First-principles data

Q: What does r2SCAN+D4 give for Si₃I₃Br₄ (P1̄, no. 2)?
A: The ΔH_f is -0.58 eV per atom.

Task: estimate the r2SCAN+rVV10 result for Ni(OH)₂ (R3̄m, no. 166).
Answer: ΔH_f -1.12 eV per atom
Experimentally, Ni(OH)2 (α) has a formation enthalpy of -529.7 kJ/mol, or -1.098 eV/atom (298 K).